Computed values

[LDA] (100)-oriented LaIrSbO surface [No. 129], 8.4 Å film: electron work function = 3.78 eV
[HSE03] Rh2Ni [Pmmn], (001) surface, 15.5 Å film: D(E) averaged from about 0.2 eV below to about 0.2 eV above EF = 0.577 states/eV per atom, spin polarization near EF = -22.46 %, largest atomic spin magnetic moment = 1.311 Bohr magnetons
[HSE06] Ta₂O₅ [No. 59], point defect Mn_Ta, 25% Mn: calculated width of the largest electronic gap close to EF = 1.058 eV, calculated HOMO-LUMO energy gap ΔEHL = 1.058 eV, total magnetization of the cell = 2 Bohr magnetons, largest atomic spin magnetic moment = 2.571 Bohr magnetons [experiment: undoped Ta2O5 (phase not stated): band gap 4.0 eV]
[PET-OMat-S (machine-learned potential)] (112̄0)-oriented Ca₂NH surface [No. 166], 10.6 Å film: surface energy σ = 1.07 J/m²